Ca2VN3 [C2/c], pressure: 2 GPa
functional: GGA-PBEsol
ε(0): 17

vacancy-ordered double perovskite Rb2PdCl6
functional: GGA-PBE
ε(0): 7

Ga3AlN4 [P-43m], uniaxial [111] strain of +1%, laterally clamped
functional: GGA-PBE
ε(0): 10

Ge3N4 [I-43d]
functional: GGA-PBEsol
ε(0): 12
observed: Ge3N4 (amorphous): static permittivity = 8 (CVD film)

BN [F-43m], -1.5% (111) biaxial strain
functional: GGA-PBEsol
ε(0): 7
observed: unstrained BN (cubic, F-43m): static permittivity = 7.1 (300 K, IR reflectivity)

HfZrS4 [P2/m]
functional: PBE+D3(BJ)
remark: doubtful
ε(0): 34

CdZnS2 [P3m1], +3% (0001) biaxial strain
functional: GGA-PBE
remark: doubtful
ε(0): 11

KNbS3 [R3m]
functional: GGA-PBE
ε(0): 27